DFT results

| Crystal | Symmetry | System | Theory | Remark | Result |
|---|---|---|---|---|---|
| Fe2TlS2 | I4/mmm | (100) surface, 5.4 Å film | DFT-PBEsol | doubtful | average distance from each atom to its closest neighbor 2.370 Å; extent of the slab's atomic coordinates along the surface normal 5.117 Å; closest atom–atom distance 2.087 Å |
| aluminum | #213 | (001) surface plane, 10.4 Å film | DFT-r2SCAN | - | average distance from each atom to its closest neighbor 2.686 Å; extent of the slab's atomic coordinates along the surface normal 9.427 Å; closest atom–atom distance 2.601 Å |
| La2CuSn6 | #38 | (010) surface plane, 6.7 Å film | DFT-r2SCAN | - | average distance from each atom to its closest neighbor 2.846 Å; extent of the slab's atomic coordinates along the surface normal 4.894 Å; closest atom–atom distance 2.529 Å |
| MnAl5 | P-62m | (10-10) surface, 12.1 Å film | DFT-r2SCAN | - | average distance from each atom to its closest neighbor 2.563 Å; extent of the slab's atomic coordinates along the surface normal 10.67 Å; closest atom–atom distance 2.530 Å |
| Fe6Ge2P | #189 | (10-10) surface plane, 10.9 Å film | DFT-r2SCAN | - | average distance from each atom to its closest neighbor 2.342 Å; extent of the slab's atomic coordinates along the surface normal 9.775 Å; closest atom–atom distance 2.203 Å |
| Mg2Ga2Al3 | #12 | (110) surface plane, 11.2 Å film | DFT-r2SCAN | - | average distance from each atom to its closest neighbor 2.609 Å; extent of the slab's atomic coordinates along the surface normal 9.736 Å; closest atom–atom distance 2.469 Å |
| calcium nitride chloride | #194 | (11-20) surface plane, 7.2 Å film | DFT-HSE06 | - | average distance from each atom to its closest neighbor 2.399 Å; extent of the slab's atomic coordinates along the surface normal 6.337 Å; closest atom–atom distance 2.221 Å |
| HfZrTi2N4 | #166 | (11-20) surface plane, 7.8 Å film | DFT-r2SCAN | - | average distance from each atom to its closest neighbor 2.058 Å; extent of the slab's atomic coordinates along the surface normal 6.336 Å; closest atom–atom distance 1.966 Å |
| RhPdZnGa | #216 | (110) surface plane, 8.5 Å film | DFT-r2SCAN | - | average distance from each atom to its closest neighbor 2.556 Å; extent of the slab's atomic coordinates along the surface normal 6.711 Å; closest atom–atom distance 2.507 Å |
| Ca2Al3 | #43 | (100) surface plane, 5.1 Å film | DFT-r2SCAN | - | average distance from each atom to its closest neighbor 2.839 Å; extent of the slab's atomic coordinates along the surface normal 3.989 Å; closest atom–atom distance 2.634 Å |
| YIrSn | #62 | (001) surface plane, 8.0 Å film | DFT-r2SCAN | - | average distance from each atom to its closest neighbor 2.720 Å; extent of the slab's atomic coordinates along the surface normal 6.539 Å; closest atom–atom distance 2.668 Å |
| La4AgAl | P4/mmm | (101) surface, 10.9 Å film | DFT-r2SCAN | - | average distance from each atom to its closest neighbor 3.158 Å; extent of the slab's atomic coordinates along the surface normal 10.09 Å; closest atom–atom distance 3.087 Å |
| gold | #12 | (110) surface plane, 9.9 Å film | DFT-PBEsol | - | average distance from each atom to its closest neighbor 2.798 Å; extent of the slab's atomic coordinates along the surface normal 7.295 Å; closest atom–atom distance 2.798 Å |
| Ru4RhPt3 | #99 | (110) surface plane, 3.8 Å film | DFT-r2SCAN | - | average distance from each atom to its closest neighbor 2.509 Å; extent of the slab's atomic coordinates along the surface normal 1.998 Å; closest atom–atom distance 2.391 Å |
| Pt3Pd7 | #12 | (100) surface plane, 20.6 Å film | DFT-r2SCAN | - | average distance from each atom to its closest neighbor 2.717 Å; extent of the slab's atomic coordinates along the surface normal 19.27 Å; closest atom–atom distance 2.631 Å |
| PdCuAsO | P4/nmm | (100) surface, 7.8 Å film | DFT-r2SCAN | - | average distance from each atom to its closest neighbor 2.135 Å; extent of the slab's atomic coordinates along the surface normal 7.430 Å; closest atom–atom distance 1.834 Å |
| ZnAl3 | #12 | (010) surface plane, 4.2 Å film | DFT-PBEsol | - | average distance from each atom to its closest neighbor 2.756 Å; extent of the slab's atomic coordinates along the surface normal 2.821 Å; closest atom–atom distance 2.648 Å |
| FeCo3Pd2 | #164 | (10-10) surface plane, 9.0 Å film | DFT-r2SCAN | - | average distance from each atom to its closest neighbor 2.432 Å; extent of the slab's atomic coordinates along the surface normal 8.677 Å; closest atom–atom distance 2.336 Å |
| Cs2NaTiCl6 | #225 | (110) surface plane, 10.9 Å film | DFT-r2SCAN | - | average distance from each atom to its closest neighbor 2.682 Å; extent of the slab's atomic coordinates along the surface normal 10.74 Å; closest atom–atom distance 2.337 Å |
| α-thorium(IV) chloride | - | (001) surface plane, 12.8 Å film | DFT-HSE06 | - | average distance from each atom to its closest neighbor 2.687 Å; extent of the slab's atomic coordinates along the surface normal 12.68 Å; closest atom–atom distance 2.541 Å |
| Rb2LiTiCl6 | #164 | (10-10) surface plane, 6.0 Å film | DFT-HSE06 | - | average distance from each atom to its closest neighbor 2.608 Å; extent of the slab's atomic coordinates along the surface normal 3.853 Å |
| Mg4AgGa5 | #123 | (101) surface plane, 11.9 Å film | DFT-r2SCAN | - | average distance from each atom to its closest neighbor 2.732 Å; extent of the slab's atomic coordinates along the surface normal 11.53 Å; closest atom–atom distance 2.549 Å |
| Mn2B | I4/mcm | (101) surface, 7.9 Å film | DFT-PBEsol | doubtful | average distance from each atom to its closest neighbor 2.064 Å; extent of the slab's atomic coordinates along the surface normal 6.966 Å; closest atom–atom distance 1.945 Å |
| VWSn | #139 | (110) surface plane, 8.9 Å film | DFT-PBEsol | - | average distance from each atom to its closest neighbor 2.608 Å; extent of the slab's atomic coordinates along the surface normal 7.382 Å; closest atom–atom distance 2.526 Å |